First-principles data

r²SCAN+rVV10 gives Ba3InB9O18 (P63/m) a B0 of 69 GPa. DFT (r2SCAN) predicts that GdZnAlGe2 (P3m1, No. 156) has a B0 of 78 GPa. DFT (r2SCAN) gives Sc2Ni3Be (P6_3/mmc, No. 194) a B0 of 138 GPa. r²SCAN+rVV10 gives BaAl2TiO6 (C2/m, No. 12) a B0 of 119 GPa. DFT-PBE predicts that NiSbSe (P213) has a B0 of 90 GPa. DFT (r2SCAN) gives HfIrGa2 (Cmcm, No. 63) a B0 of 167 GPa. DFT (r2SCAN) predicts that WRe2B (Cmcm, No. 63) has a B0 of 378 GPa. r²SCAN+rVV10 predicts that TlSe-type InGaSe2 (I4/mcm) has a B0 of 38 GPa. DFT (r2SCAN) predicts that NiTi5N3 (P4/mmm, No. 123) has a B0 of 208 GPa. DFT (r2SCAN) predicts that GdScB4 (P6/mmm, No. 191) has a B0 of 174 GPa. DFT (r2SCAN) gives LiBe3BO5 (P1) a B0 of 201 GPa. DFT (r2SCAN) predicts that TaVN2 (P-6m2, No. 187) has a B0 of 347 GPa.